First-principles data

With r2SCAN+rVV10, we obtain for the α-Ga(001)/hexagonal Sr3GaN3(0001) interface (remark: this method failed a lab check: work of separation) a work of separation of 1.64 J/m². With r2SCAN with hybrid band edges, we obtain for a-B0.6Nd0.4O1.5 on a GaN substrate (remark: a learned potential made the glass; 4f levels left out) a hole barrier of 0.879 eV. With a dielectric-dependent hybrid+SOC, we obtain for LaSc0.75Lu0.25O3/Ba0.5Pb0.5SnO3 on BaSnO3(001) a hole barrier from the first layer into the second of 0.364 eV, a calculated first layer's gap of 5.999 eV and a calculated second layer's gap of 2.958 eV. With DFT-HSE06, we obtain for substitutional Zn on the Ga site at the As-terminated ErAs(001)/GaAs(001) interface (1.56 × 10¹⁴ atoms per square centimeter) (remark: an idealized interface; the same calculation in r2SCAN failed its lab check on Si and Ge) a segregation energy (from the interior of GaAs) of -0.10 eV. Calculations on the monoclinic MoTe2(001)/cubic SiGe(110) interface with r2SCAN+rVV10 (remark: this method failed a lab check: work of separation) yield a work of separation of 0.34 J/m². Calculations on crystalline NbAlC2/a-ZrO2 with r2SCAN with HSE06 band edges (remark: a learned potential made the glass; doubtful) yield a hole barrier of 4.251 eV. Calculations on the rhombohedral perovskite LaCuO3(11-20)/pyrochlore Gd2Sn2O7(110) interface with r2SCAN+rVV10 yield a shortest distance across of 2.02 Å and an interface dipole of 0.30 eV. With DFT-r2SCAN, we obtain for the interface between ScNi2 and Ga2AsSb(110) an interface energy of 0.13 J/m². Calculations on Sb2O3(100) covered by Ir(111) with r2SCAN+rVV10 with HSE06 band edges yield an electron barrier of 1.44 eV. Calculations on the interface of Al0.8125Ga0.1875As0.125P0.875 with AlGaP (18.75% Al), coherently strained to (001)-oriented GaP with HSE06+SOC yield an electron barrier from the first layer into the second of 0.391 eV, a hole barrier from the first layer into the second of -0.245 eV, a calculated first layer's gap of 2.087 eV and a calculated second layer's gap of 2.233 eV. Calculations on LaAlO3(11−20) covered by Rh(111) with r2SCAN+rVV10 yield a spacing of 1.96 Å. Calculations on the tetragonal HgCdTe2(100) [zincblende (110)]/chalcopyrite-type ZnSnSb2(110) interface, lattice match 2 with DFT-HSE06 (remark: not checked against measurements) yield a valence offset (film less substrate) of -0.59 eV and a conduction offset (film less substrate) of -0.50 eV.